Computed values

BCo2CsO4 in P-62c, #190 was studied in a test of r2SCAN's magnetic order (no splitting calculated), where its HSE06 mean altermagnetic band splitting equals 0.000 eV.
Within a test of r2SCAN+U's magnetic order (no splitting calculated), AsF3Fe2 in I-4m2, #119 is found to have a HSE06 mean altermagnetic band splitting of 0.000 eV.
Within a study of an altermagnet's splitting in HSE06 (with r2SCAN+U's k-mesh correction), Ni2O5S in I41/amd, #141 is found to have a HSE06 mean altermagnetic band splitting of 0.120 eV.
F4Fe in P21/c, #14 was studied in a test of r2SCAN+U's magnetic order (no splitting calculated), where its HSE06 mean altermagnetic band splitting equals 0.000 eV.
Within a test of r2SCAN+U's magnetic order (no splitting calculated), MnGeO3 in Pmma is found to have a HSE06 mean altermagnetic band splitting of 0.000 eV.
Within a test of r2SCAN's magnetic order (no splitting calculated), CuHgO2 in P21/c, #14 is found to have a HSE06 mean altermagnetic band splitting of 0.000 eV.
Within a study of an altermagnet's splitting in HSE06 (with r2SCAN+U's k-mesh correction), GeMg4Ni2O8 in I4/mmm, #139 (remark: from a coarse k-mesh) is found to have a HSE06 mean altermagnetic band splitting of 0.063 eV.
Within a test of r2SCAN+U's magnetic order (no splitting calculated), Mo2O7Sm2 in I41/a, #88 is found to have a HSE06 mean altermagnetic band splitting of 0.000 eV.
Within a study of an altermagnet's splitting in HSE06 (with r2SCAN+rVV10's k-mesh correction), Cl3NaV in Pnma, #62 (remark: from a coarse k-mesh) is found to have a HSE06 mean altermagnetic band splitting of 0.004 eV.
FeLi2MnO4 in C2/c, #15 was studied in a study of an altermagnet's splitting in HSE06 (with PBE+U's k-mesh correction), where its HSE06 mean altermagnetic band splitting equals 0.081 eV.
Cl4F2Rb3Ti in I4/mmm, #139 was studied in a test of r2SCAN+rVV10's magnetic order (no splitting calculated), where its HSE06 mean altermagnetic band splitting equals 0.000 eV.
Within a study of an altermagnet's splitting in HSE06 (with r2SCAN's k-mesh correction), R-phase BiFeO3 is found to have a HSE06 mean altermagnetic band splitting of 0.057 eV.